Calculated properties

Q: What does MACE-MPA-0 (machine-learned potential) give for tetragonal Co4 Ga3 Mg1 (P4/mmm, tetragonal)?
A: The bulk elastic modulus is 147 GPa.